Computed values

amorphous ternary oxide containing gallium and zinc in a mole ratio of 1 to 1, O atom (bonded to 2 Ga and 2 Zn; 3.98 Å from the defect) at an O vacancy with one H 2.8 Å away (charge -1; as H on metal; the missing O was bonded to 2 Ga and 1 Zn; the metals nearest to the vacant site are Ga at 1.5 Å, Zn at 1.9 Å, Ga at 2.1 Å, Zn at 3.3 Å and Ga at 3.4 Å) | r²SCAN (remark: such values missed their lab check; a learned potential made the glass; metals trap two of the electrons) | quadrupole coupling C_Q of ¹⁷O: 2.96 MHz | field-gradient asymmetry η: 0.63
the reaction Ru(cyclo[CCHCHCHCH])(Cp)* → Ru(Cp)* + cyclo[CCHCHCHCH]* on Ru(0001) | harmonic transition-state theory on optB88-vdW//rev-vdW-DF2 (remark: the same calculation in rev-vdW-DF2 missed its lab check on barriers; an adsorbate's ring lies on the surface, and has nearly left its metal) | log10 of the forward rate constant in s⁻¹ (200 °C): 5.1 | log10 of the forward rate constant in s⁻¹ (300 °C): 6.5 | log10 of the forward rate constant in s⁻¹ (400 °C): 7.5
O_i near the a-SiO2/1L-MoS2 interface, 0.2 Å into the monolayer MoS2 from interface 1, bonded to 1 S at charge 0, bonded to 1 S at charge -2 | HSE06+D3(BJ) (remark: one site in one model; a charge may be bound only by the small cell) | net spin moment (charge state -1): 1 μB | length of the O atom's shortest bond, to S (charge state -1): 1.485 Å | intrinsic atomic orbital (IAO) charge of the O atom (charge state -1): -0.87 e | largest Hirshfeld spin of one atom, on Mo (charge state -1): 0.41 μB
otherwise H-terminated 3C-SiC(001)-(2×1) surface, reaction H(g) + CH3* → CH4(g) (abstraction by a radical) at a surface Si atom, H* on an Si next to the site, 1.52 nm² cell | transition-state theory on rev-vdW-DF2//r2SCAN+rVV10 (remark: r2SCAN+rVV10 missed its lab check on barriers; a higher saddle may lie on the way; the surface has already gained unpaired spins) | log10 of the rate constant of crossing the barrier in s⁻¹ (from the adsorbed state, 1100 °C): 9.5 | log10 of the rate constant of crossing the barrier in s⁻¹ (from the adsorbed state, 1350 °C): 10.2 | log10 of the rate constant of crossing the barrier in s⁻¹ (from the adsorbed state, 1600 °C): 10.8
hydroxylated α-cristobalite SiO2(101) surface with a single-silanol density of 4.9 OH/nm², etch step (*O)2(*S)SiF + HF(g) + NH3(g) → (*O)(*S)SiF2 + *OH + NH3(g) (HF breaking the Si-O back bond, with NH3 as the proton's relay; S in place of one of the site's O neighbours), surface unit cell of 1.63 nm² | r2SCAN+rVV10 (remark: not checked against measurements; the product is barely a minimum) | reaction energy (from the separated reactants to the adsorbed products, before desorption): -0.57 eV
w-aluminum nitride, Si-on-Al substitution paired with a Mg-on-Al substitution (SiAl–MgAl), charge +1, spin 1/2, about C1 symmetry, nucleus: Al with 4 N at 1.86 to 1.91 Å, 1.9 Å from the atom with the most spin | HSE06 (remark: the sign means little, as η is near 1) | quadrupole coupling eQVzz/h of ²⁷Al: -4.61 MHz | field-gradient asymmetry η: 0.92
m-hafnium oxide, Zr-on-Hf substitution paired with a C-on-O substitution (ZrHf–CO), charge +3, spin 1/2, on the O site with 3 Hf at a mean 2.08 Å, about C1 symmetry, nucleus: Zr with 6 O at 2.01 to 2.22 Å and 1 C at 2.63 Å, part of the defect, 2.63 Å from the atom with the most spin | r2SCAN on HSE06 geometries | quadrupole coupling eQVzz/h of ⁹¹Zr: 48.8 MHz | net spin on the atom (in its Voronoi cell): 0.006 electrons
XeF2 on the GaN(0001) surface with 3/4 ML OH and 1/4 ML H2O on the top Ga atoms, coverage 0.95 per nm², reacted: split into Xe (unbound) and 2 × F (on Ga), 2 Xe-F bonds opened | HSE06-D3//r2SCAN+rVV10 (remark: not checked against measurements; the slab has an unscreened polarization field; the surface is metastable, as it has a lower form; other products may be lower) | reactive adsorption energy from the gas (negative if exothermic): 0.76 eV
borosilicate glass (Si30B8O72 model, Si:B = 15:4), reaction B-O + HCl → B-Cl + H-O of one molecule with one B-O bond, at the transition state of one 1.37-Å bond, selected as giving a low product energy, whose attacked B carries 3 O and whose leaving O carries 2 B set at 130° to the bond | r2SCAN+rVV10 (remark: the glass is a bond-switching model) | Bader charge of the attacked B: 2.38 e | Bader charge of the leaving O: -1.55 e | Bader charge of the molecule's Cl: -0.62 e | Bader charge of the transferred H: 0.60 e
substitutional fluorine impurity (F_O) in amorphous In-Ga-Zn-O of composition In:Ga:Zn = 1:1:4, site mean | HSE06 + transition-state theory with r2SCAN prefactors (remark: a learned potential made the glass; not checked against measurements; a lower hop is often missed; one hop doesn't show how mobile it is) | log10 of the lowest-barrier hop's rate per second (charge +1, F moves to another place, at 100 °C): -6.4 | log10 of the lowest-barrier hop's rate per second (charge +1, F moves to another place, at 250 °C): -0.7 | log10 of the lowest-barrier hop's rate per second (charge +1, F moves to another place, at 400 °C): 2.4
reactant complex of the gas-phase abstraction Rh(EtCp)(chd) + CH3 → Rh(cyclo[C(CHCH3)CHCHCHCH])(chd) + CH4, doublet; chd: 1,3-cyclohexadiene | ωB97M-V//ωB97X-D3(BJ) (remark: not checked against measurements) | enthalpy at 298 K relative to the separated reactants: -5.2 kJ/mol
a-InGaZnO (In:Ga:Zn = 10:1:1), Ga atom (with a share of the trapped electrons; neighbours O at 1.86, 1.88 and 1.96 Å; nearest metal In at 2.78 Å; 1.81 Å from the defect) at an O vacancy (charge 0; the missing O was bonded to 2 In and 1 Ga; nearest metals In at 1.7 Å, Ga at 1.8 Å, In at 2.6 Å, Zn at 3.7 Å and Ga at 3.8 Å) | HSE06 on r2SCAN geometries (remark: such values missed their lab check; a learned potential made the glass) | quadrupole coupling C_Q of ⁷¹Ga: 16.9 MHz | field-gradient asymmetry η: 0.44
tetragonal P42/nmc HfO2 with La substituting 6.25% of the cation sites and charge-compensating vacancies on 1.56% of the O sites, coherent with the (111) plane of the polar phase at +3% biaxial strain, in its own most stable orientation, one SQS supercell (Hf30La2O63) | r²SCAN (remark: not checked against measurements; the tetragonal cell is distorted, and is tetragonal only on average) | shortest edge of the pseudocubic cell: 5.158 Å | middle edge of the pseudocubic cell: 5.160 Å | longest edge of the pseudocubic cell: 5.259 Å
NaCl (space group Fm-3m), in tension along [100], other stresses relaxed | r²SCAN (remark: past the first instability in r2SCAN) | volume change (at 10.6% tensile strain): 7.7 % | volume change (at 11.2% tensile strain): 8.2 % | volume change (at 11.9% tensile strain): 8.6 % | volume change (at 12.5% tensile strain): 9.1 % | volume change (at 13.1% tensile strain): 9.6 % | volume change (at 13.8% tensile strain): 10.1 %
monoclinic zirconia (space group P2_1/c, no. 14), Ti-on-Zr substitution paired with a Ge-on-Zr substitution (TiZr–GeZr), charge +1, spin 1/2, about C1 symmetry, nucleus: Ge with 5 O at 1.86 to 1.97 Å, part of the defect, 2.82 Å from the atom with the most spin | PBEsol on HSE06 geometries (remark: a lower, rearranged state exists) | quadrupole coupling eQVzz/h of ⁷³Ge: -22.8 MHz | net spin on the atom (in its Voronoi cell): -0.004 electrons
diffusion of the pair of substitutional Cl and a vacancy on Co sites along the coincidence interface of Si-terminated CoSi2(111) with β-Si3N4(0001), matched at 4:1 surface cells, rotated by 0°, Si3N4 strained by -1.2% and -1.2% | r²SCAN (remark: this method missed its lab check; an idealized interface; depends on the coverage, as the cell is narrow) | segregation energy from the same defect in bulk CoSi2 (negative if bound): -1.38 eV